First-principles data

crystal  space group  case  method  minimum Zn-Ag distance [Å]  Zn off-site displacement [Å]
Ag  Fm-3m  In-Zn pair (In on Ag's site and Zn on Ag's site), 108-site supercell, 3.01 Å apart, on lattice sites 2.90 Å apart, sharing 4 host neighbours  r2SCAN  2.79  0.10